1. the gas-phase reaction Sr(NMe2)2 → SrH(NMe2) + MeN=CH2: transition-state theory on ωB97M(2)//PBE0-D3(BJ) (remark: not checked against measurements; the saddle lies below the separated products) log10 of the high-pressure rate constant in s⁻¹ (200 °C) 1.2, log10 of the high-pressure rate constant in s⁻¹ (300 °C) 4.4, log10 of the high-pressure rate constant in s⁻¹ (400 °C) 6.2
2. gas-phase reaction SiMe3(iPr) → SiHMe3 + propene: transition-state theory on r2SCAN-D4//PBE0-D3(BJ) (remark: not checked against measurements) log10 of the high-pressure rate constant in s⁻¹ (200 °C) -26.3, log10 of the high-pressure rate constant in s⁻¹ (300 °C) -19.4, log10 of the high-pressure rate constant in s⁻¹ (400 °C) -14.6
3. the gas-phase reaction SiF3(OiPr) → SiHF3 + Me2CO: transition-state theory on ωB97M-V//PBE0-D3(BJ) (remark: not checked against measurements) log10 of the high-pressure rate constant in s⁻¹ (200 °C) -18.8, log10 of the high-pressure rate constant in s⁻¹ (300 °C) -13.2, log10 of the high-pressure rate constant in s⁻¹ (400 °C) -9.3
4. gas-phase reaction BH2(NMe2) → BH3 + MeN=CH2: transition-state theory on PBE0-D3(BJ)//ωB97M-V (remark: not checked against measurements; the saddle lies below the separated products) log10 of the high-pressure rate constant in s⁻¹ (200 °C) -11.9, log10 of the high-pressure rate constant in s⁻¹ (300 °C) -7.3, log10 of the high-pressure rate constant in s⁻¹ (400 °C) -4.1
5. the gas-phase reaction PH2(SH) → PH + H2S: transition-state theory on ωB97M(2)//PBE0-D3(BJ) (remark: not checked against measurements; the products need a change of spin) log10 of the high-pressure rate constant in s⁻¹ (200 °C) -13.9, log10 of the high-pressure rate constant in s⁻¹ (300 °C) -9.1, log10 of the high-pressure rate constant in s⁻¹ (400 °C) -5.7
6. gas-phase reaction V(OEt)4 → V(OH)(OEt)3 + C2H4: transition-state theory on r2SCAN-D4//PBE0-D3(BJ) (remark: not checked against measurements) log10 of the high-pressure rate constant in s⁻¹ (200 °C) -12.1, log10 of the high-pressure rate constant in s⁻¹ (300 °C) -7.6, log10 of the high-pressure rate constant in s⁻¹ (400 °C) -4.4
7. gas-phase reaction TeH(NEtMe) → Te + HNEtMe: transition-state theory on r2SCAN-D4//PBE0-D3(BJ) (remark: not checked against measurements; the products need a change of spin) log10 of the high-pressure rate constant in s⁻¹ (200 °C) -0.6, log10 of the high-pressure rate constant in s⁻¹ (300 °C) 1.7, log10 of the high-pressure rate constant in s⁻¹ (400 °C) 3.4
8. gas-phase reaction BH2(OMe) → BH + MeOH: transition-state theory on ωB97M-V//PBE0-D3(BJ) (remark: not checked against measurements; the saddle lies below the separated products) log10 of the high-pressure rate constant in s⁻¹ (200 °C) -37.5, log10 of the high-pressure rate constant in s⁻¹ (300 °C) -27.9, log10 of the high-pressure rate constant in s⁻¹ (400 °C) -21.5
9. the gas-phase reaction MoO2HF → MoO2 + HF: transition-state theory on r2SCAN-D4//ωB97M-V (remark: not checked against measurements; the saddle lies below the separated products; the program warned about an electronic state; the products need a change of spin) log10 of the high-pressure rate constant in s⁻¹ (200 °C) -18.0, log10 of the high-pressure rate constant in s⁻¹ (300 °C) -12.5, log10 of the high-pressure rate constant in s⁻¹ (400 °C) -8.6
10. the gas-phase reaction BMe2(NEtMe) → BMe2(NHMe) + C2H4: transition-state theory on ωB97M(2)//PBE0-D3(BJ) (remark: not checked against measurements) log10 of the high-pressure rate constant in s⁻¹ (200 °C) -25.0, log10 of the high-pressure rate constant in s⁻¹ (300 °C) -18.2, log10 of the high-pressure rate constant in s⁻¹ (400 °C) -13.5
11. gas-phase reaction Zr(MeCp)(OiPr)3 → Zr(MeCp)(OH)(OiPr)2 + propene: transition-state theory on ωB97M-V//PBE0-D3(BJ) (remark: not checked against measurements) log10 of the high-pressure rate constant in s⁻¹ (200 °C) -15.8, log10 of the high-pressure rate constant in s⁻¹ (300 °C) -10.7, log10 of the high-pressure rate constant in s⁻¹ (400 °C) -7.0
12. gas-phase reaction SnMe3(NHiPr) → SnMe3(NH2) + propene: transition-state theory on ωB97M-V//PBE0-D3(BJ) (remark: not checked against measurements) log10 of the high-pressure rate constant in s⁻¹ (200 °C) -16.4, log10 of the high-pressure rate constant in s⁻¹ (300 °C) -11.2, log10 of the high-pressure rate constant in s⁻¹ (400 °C) -7.6